Computed values

DFT-LDA run on ScSbSeTe2 in R3m finished: elastic constant C33 = 70.71 GPa, elastic constant C44 = 33.68 GPa, Poisson's ratio (Hill average) = 0.238
Stillinger-Weber (force field) run on Cd2SeTe in R3m finished: volume = 31 Å³/atom
DFT (PBEsol) run on Mg2ZnO3 in C2/m, -3% biaxial strain in the (001) plane, other dimensions held (remark: without LO-TO splitting) finished: highest zone-center phonon = 622 cm-1
DFT (PBE) run on Mn2K2PAs in P4mm finished: volume = 29 Å³/atom
DFT (PBE) run on W6Mo in R-3 finished: volume = 16 Å³/atom
DFT (PBEsol) run on Sn3HfSe8 in P1 finished: density of states within about 0.4 eV of the Fermi level = 0.379 states/eV per atom
DFT (PBE) run on Pd3TaTi2Ge3 in Amm2 finished: calculated band gap = 0.0 eV
r²SCAN+rVV10 run on CdPbS2 in Cm, under an applied pressure of 1.5 GPa finished: volume = 23 Å³/atom
revPBE run on Zr5C2N3 in C2/m, lattice fixed to that of Ti5C2N3 finished: density of states within about 0.2 eV of the Fermi level = 0.224 states/eV per atom
DFT (PBE) run on HfMg14Li in Amm2 finished: density of states within about 0.4 eV of the Fermi level = 0.492 states/eV per atom
DFT (PBE) run on SnSi5C4Ge2 in P3m1 finished: density of states within about 0.4 eV of the Fermi level = 0.167 states/eV per atom
DFT-LDA run on AgCo3 in P-6m2 finished: density of states within about 0.2 eV of the Fermi level = 0.969 states/eV per atom, mean Fermi velocity = 2.857 10⁵ m/s, spin polarisation near the Fermi level = -61.31 %, largest spin moment on one atom = 1.527 μB